Calculated properties

## Ga2SbAs [Pna2_1, no. 33], start: r²SCAN, carriers: holes
G0W0@r2SCAN, with spin-orbit coupling where it matters, averaged at 300 K, over all directions results
average hole effective mass (G0W0): 0.28 m₀

## Mg11Zn(NO3)2(OH)14F8 [P1, no. 1]
r2SCAN+rVV10 results
magnetic moment per atom: 0.00 μ_B/atom

## Ta6PtAl [Pm-3, no. 200], (111) slab
r2SCAN results
E_vac − EF: 4.09 eV

## LuCuZnAs2 [Pnma, no. 62], (011) slab
r2SCAN results
surface energy: 0.66 J/m2